Computed values

Within r²SCAN+rVV10, the reaction Si-O + CH3OH → Si-OCH3 + H-O of one molecule with one Si-O bond in amorphous SiOC (9 at.% C, no H, modeled as Si42C10O64) (at one 1.68 Å bond picked for a low product, with the attacked Si bonded to 3 O and 1 C, and the leaving O to 2 Si at an angle of 125° to the bond, with the molecule beside it, before it reacts) (remark: the glass is a bond-switching model) is found to have a distance between the attacked Si and the leaving O of 1.77 Å, a Si–O distance (attacked atom to the molecule's O) of 1.97 Å, an O(molecule)–H(transferred) distance of 0.98 Å and an internuclear distance r from the migrating H to the leaving-group O of 2.40 Å.